LaYO₃ in Ibca by r²SCAN → volume 16.6 A^3/atom
AgIn₃As₂Te₂ in P-4m2 by r2SCAN+rVV10 → volume 30.7 A^3/atom